monoclinic VTi$_{3}$C$_{2}$N$_{2}$ (space group Cm, No. 8) by BEEF-vdW (remark: doubtful: it includes the strain energy of another functional's geometry) → heat of formation -1.2 eV per atom
monoclinic Pb$_{6}$STe$_{4}$Se (space group Cm, No. 8) by LDA (remark: doubtful: it includes the strain energy of another functional's geometry) → ΔE$_{mix}$ vs. C2/m Pb$_{6}$STe$_{5}$ and C2/m Pb$_{6}$SSe$_{5}$ 5.080 meV atom⁻¹
tetragonal LaPdCuSn$_{2}$ intermetallic (space group P4/nmm, No. 129) by PBEsol → computed energy band gap 0.0 eV
rhombohedral BaPb$_{3}$ intermetallic (space group R$\bar{3}$m, No. 166) by MACE-MPA-0 (machine-learned potential) → V/N 35 Å3/atom
monoclinic FeCoPt$_{2}$ intermetallic (space group Cm, No. 8), (010) face, t$_{film}$ = 4.0 Å by HSE06 → DOS near E$_{F}$ (about ±0.2 eV) 0.331 states/eV per atom, spin polarization near the Fermi level -29.69 %, largest local spin magnetic moment μ$_{spin}$ 3.554 Bohr magnetons
tetragonal strontium zinc gallium germanide (Sr$_{2}$Zn$_{3}$Ga$_{4}$Ge) (space group P$\bar{4}$m2, No. 115), neutral O$_\text{i}$, 30-site supercell by N12 → DOS near E$_{F}$ (about ±0.4 eV) 0.316 states/eV per atom
(11$\bar{2}$0) trigonal Eu$_{2}$H$_{3}$Br surface (space group P$\bar{3}$m1, No. 164), t$_{film}$ = 5.9 Å by PBEsol → electron affinity (EA) 1.7 eV
hafnium cobalt boride (Hf$_{2}$Co$_{6}$B), slab cut parallel to the (111) plane, slab thickness of about 9 Å, surface indexed in the ordered cell by r2SCAN (remark: doubtful) → vacuum work function 4.8 eV